With DFT (PBEsol), we obtain for AuCu3Sn4 (P-3m1) a lowest zone-centre optic mode frequency (negative when imaginary) of 58.25 cm-1.

With PET-MAD-S 1.6+D3(BJ) (machine-learned potential), we obtain for GaAl4Sb5 (R3m) a lowest zone-centre optic mode frequency (negative when imaginary) of 33.55 cm-1.

With PET-OMAD-S (machine-learned potential), we obtain for YSc4N5 (C2/m) a lowest zone-centre optic mode frequency (negative when imaginary) of 179.3 cm-1.

With PET-MAD-S 1.6 (machine-learned potential), we obtain for Si3GeSn2 (I-4m2) a lowest zone-centre optic mode frequency (negative when imaginary) of 71.91 cm-1.

With MACE-MPA-0 (machine-learned potential), we obtain for IrPd (P4/mmm) a lowest zone-centre optic mode frequency (negative when imaginary) of 142.7 cm-1.

With MACE-MPA-0 (machine-learned potential), we obtain for Zr3MoN4 (P-6m2) a lowest zone-centre optic mode frequency (negative when imaginary) of 69.98 cm-1.

Calculations on VNiSi (F-43m) with DFT (PBEsol) yield a lowest zone-centre optic mode frequency (negative when imaginary) of 281.8 cm-1.

With MACE-MPA-0 (machine-learned potential), we obtain for TiIrSi2 (Pmc21) a lowest zone-centre optic mode frequency (negative when imaginary) of 47.31 cm-1.

With DFT (PBEsol), we obtain for Hg2SSe (P3m1) a lowest zone-centre optic mode frequency (negative when imaginary) of 20.74 cm-1.

Calculations on K2Sn2AsSb (P3m1) with MACE-MPA-0+D3(BJ) (machine-learned potential) yield a lowest zone-centre optic mode frequency (negative when imaginary) of 37.77 cm-1.

With PET-OMat-S (machine-learned potential), we obtain for Hf3ZrN4 (C2/m) a lowest zone-centre optic mode frequency (negative when imaginary) of 114.2 cm-1.

Calculations on Sc4InN5 (I4/mmm) with DFT (PBEsol) yield a lowest zone-centre optic mode frequency (negative when imaginary) of 87.32 cm-1.

With SevenNet-l3i5 (machine-learned potential), we obtain for HfNbC2 (Pmmn) a lowest zone-centre optic mode frequency (negative when imaginary) of 82.51 cm-1.

Calculations on W2Mo5 (C2/m) with EAM (force field) yield a lowest zone-centre optic mode frequency (negative when imaginary) of 137.2 cm-1.

With PET-OMAD-S (machine-learned potential), we obtain for TaNbP2 (Pmm2) a lowest zone-centre optic mode frequency (negative when imaginary) of 72.78 cm-1.

With DFT (PBEsol), we obtain for NbMo2 (P-3m1) a lowest zone-centre optic mode frequency (negative when imaginary) of 102.2 cm-1.

Calculations on Ti2SiGe (P-6m2) with PET-OMat-S (machine-learned potential) yield a lowest zone-centre optic mode frequency (negative when imaginary) of 178.1 cm-1.

With DFT (PBEsol), we obtain for Zn2SiO4 (Pbam) a lowest zone-centre optic mode frequency (negative when imaginary) of 80.95 cm-1 and an ε_∞ (isotropic average) of 4.220.

Calculations on InBPAs (P3m1) with PET-MAD-S 1.6 (machine-learned potential) yield a lowest zone-centre optic mode frequency (negative when imaginary) of 78.69 cm-1.

Calculations on IrPdGe (P4/nmm) with SevenNet-l3i5 (machine-learned potential) yield a lowest zone-centre optic mode frequency (negative when imaginary) of 54.32 cm-1.

With EAM (force field), we obtain for CoNi2Al2 (Imm2) (remark: doubtful: it relaxed to a cell whose proportions differ from the given one's by over 8%) a lowest zone-centre optic mode frequency (negative when imaginary) of 151.8 cm-1.

With DFT (PBEsol), we obtain for InAlO3 (Cc) a lowest zone-centre optic mode frequency (negative when imaginary) of 101.0 cm-1.

With DFT (PBEsol), we obtain for MgCd2ZnO4 (P3m1) a lowest zone-centre optic mode frequency (negative when imaginary) of 36.96 cm-1.

Calculations on Cd2Sn3O8 (C2/m) with DFT (PBE) yield a lowest zone-centre optic mode frequency (negative when imaginary) of 85.29 cm-1.

Calculations on YSc2N3 (Immm) with DFT (PBE) yield a lowest zone-centre optic mode frequency (negative when imaginary) of 112.7 cm-1.

With DFT (PBEsol), we obtain for NiCuAl2 (P4/mmm) a lowest zone-centre optic mode frequency (negative when imaginary) of 153.4 cm-1.

Calculations on MnFeNi (P3m1) with DFT (PBEsol) yield a lowest zone-centre optic mode frequency (negative when imaginary) of 123.2 cm-1.

Calculations on TiBrCl (P4/nmm) with DFT (LDA) yield a lowest zone-centre optic mode frequency (negative when imaginary) of 16.12 cm-1.

Calculations on NaCaLaI6 (P312) with DFT (PBE) yield a lowest zone-centre optic mode frequency (negative when imaginary) of 31.89 cm-1.

With MACE-MPA-0 (machine-learned potential), we obtain for MgSiO3 (C2/m) a lowest zone-centre optic mode frequency (negative when imaginary) of 163.4 cm-1.

With MACE-MPA-0 (machine-learned potential), we obtain for PtCuAl2 (P21) a lowest zone-centre optic mode frequency (negative when imaginary) of 84.69 cm-1.

With PET-OMAD-S (machine-learned potential), we obtain for W2MoGeSi5 (Cm) a lowest zone-centre optic mode frequency (negative when imaginary) of 134.1 cm-1.